gaseous acnac, name: the neutral radical of the 4-methylamino-3-penten-2-onato ligand / binary-encounter-Bethe (BEB) theory on Hartree-Fock orbitals with an ωB97M-V threshold / maximum of the total ionization cross section σ<sub>ion</sub>(E) for electron collisions 16.5 Å²
gaseous GaCl3(py), name: trichloro(pyridine)gallium / ωB97X-D3(BJ) / distance from central Ga to ligand Cl 2.154 Å / internuclear separation R(Ga–N) 2.036 Å / min ∠Cl-Ga-Cl 114 ° / θ<sub>max</sub>(Cl–Ga–Cl) 116 ° / narrowest Cl–Ga–N angle 102 ° / largest chlorine–gallium–nitrogen bond angle 103 °
the gas-phase dissociative electron attachment e⁻ + InF3(NCMe) → InF2(NCMe) + F⁻, NCMe: acetonitrile / B2GP-PLYP-D3(BJ)//ωB97X-D3(BJ) (remark: not checked against measurements) / minimum energy thermochemically required for the reaction at 0 K 1.42 eV
reaction Cu(hfac)(vtms)* → Cu(vtms)* + hfac* on Cu(111), hfac: hexafluoroacetylacetonate, vtms: vinyltrimethylsilane, SiC5H12 / RPBE//rev-vdW-DF2 (remark: this method puts whole depositions too far uphill) / reaction energy for separately adsorbed reactants and products 0.07 eV
rutile TiO<sub>2</sub> with 2 La_Ti and 1 V_O per 8-f.u. cell, lowest-energy configuration found, (101) film coherently strained to SnO<sub>2</sub>, space group P1, ideal rutile axes / DFT-LDA (remark: the same calculation in PBEsol on the r2SCAN+rVV10 structure missed its lab check; the rutile cell is probably only metastable; the rutile cell is partly reconstructed; for one orientation of the dopants) / a-axis high-frequency permittivity ε<sub>∞</sub> 5.20 / optical dielectric constant along the b axis 5.08 / optical dielectric constant along the c axis 5.55
gas-phase reaction e + Ge(CF<sub>3</sub>) → CF<sub>3</sub>⁺ + Ge + 2e / r²SCAN-D4//ωB97X-D3(BJ) (remark: not checked against measurements; an atom's spin-orbit lowering may be too small) / minimum energy thermochemically required for the reaction at 0 K 11.58 eV
OH-terminated 4H-SiC(0001) (one OH per surface Si atom), HfCl4 adsorbed, surface cell area 0.98 nm² / r²SCAN+rVV10 (remark: on the hexagonally stacked one of this polytype's two terraces) / change in the cell's dipole moment on adsorption (positive if its positive end points outward) -1.01 e Å / ΔZPE for adsorption -0.02 eV / adsorption entropy ΔS<sub>ads</sub> at 250 °C and 1 bar, harmonic approximation -195 J/(mol K)
perovskite BaTiO3, (001) film at +1% biaxial strain, space group Amm2, pseudocubic axes a ≤ b / r²SCAN+rVV10 (remark: not checked against measurements) / cell length a 4.046 Å / lattice parameter b 4.046 Å / cell parameter along the c axis 3.949 Å / V/Z 64.63 Å3 / mean bridging-anion bond angle between neighbouring octahedra 172.1 °